Calculated properties

Calculations on nitrogen substituting for oxygen in amorphous InGaZnO₄ with a low density of 5.53 g/cm³ (O site, originally CN = 3 with r(O–Ga) = 1.81, 1.90 Å and r(O–In) = 2.14 Å) with HISS (remark: a learned potential made the glass; not checked against measurements, and a related check on crystals missed; one site in one model) yield an O-vacancy filling reaction energy vs. ½N₂ (q_empty = 0, q_filled = -1, E_F at CBM, favorable below zero) of 0.19 eV and an O-vacancy filling reaction energy vs. ½N₂ (q_empty = +2, q_filled = -1, E_F at CBM, favorable below zero) of -0.02 eV.